With r²SCAN, we obtain for CoPdGe in P4/nmm, No. 129 a net magnetic moment μ of 0.29 μB/atom.
Calculations on VFe3N in P4/mmm (-1% biaxial strain in the (110) plane) with LDA yield a net magnetic moment μ of 0.53 μB/atom.
Calculations on LaNi4Cu in P-6m2 (+1.5% uniaxial strain along [0001], other dimensions held) with LDA (remark: doubtful) yield a net magnetic moment μ of 0.00 μB/atom.
With PBEsol, we obtain for nickelous carbonate in R-3c, No. 167 (+1% biaxial strain parallel to (0001), zero out-of-plane strain) a net magnetic moment μ of 0.00 μB/atom.